First-principles data

compound; symmetry; functional; remark; ratio of bulk modulus to shear modulus; longitudinal speed of sound [km/s]; shear sound velocity [km/s]; average elastic wave velocity vm [km/s]; ΘD [K]; minimum lattice thermal conductivity [W m⁻¹ K⁻¹]
Sc2Au4ZnSn; R-3m; r2SCAN; metallic, and in good metals electrons carry most of the heat; 5.71; 3.43; 1.29; 1.47; 165; 0.48